DFT results

crystal; space group; system; functional; result; measured
(100) S2 Sc5 Se6 surface; P21; -; r²SCAN+rVV10; surface energy 0.60 J/m2; -
Mg1 O3 Si1; Pmma; -; r²SCAN; net magnetic moment 0.00 μB/atom; -
Al2SbP; I-42d; interstitial H; the study of a defect in HSE06 (with r²SCAN's lattice and size correction); "defect's donor level by HSE06, below the conduction-band bottom 0.97 eV; defect's acceptor level by HSE06, above the valence-band top 0.85 eV; defect's deepest level by HSE06, from the nearer band edge 0.85 eV; formation energy of interstitial H⁺ at the valence-band top, from H2 gas, by HSE06 1.03 eV"; -
In2 S1 Se2; I41/amd; -; r²SCAN+rVV10; computed band gap 1.05 eV; -
Bi4 In7 S18 Tl1; Pm; -; HSE06+D3; computed band gap 2.34 eV; -
Ru4 Ti5; P-3m1; -; r²SCAN; computed band gap 0.00 eV; -
Ba2 Ga1 Nb1 O6; P-3m1; -; HSE06; "computed least direct gap 4.59 eV; computed band gap with spin-orbit coupling 4.58 eV"; -
bayerite Al(OH)3; -; -; r²SCAN+D4; "density 2.58 g/cm³; energy above competing phases 13 meV/atom"; Al(OH)3 (hexagonal AH3): density = 2.42 g/cm³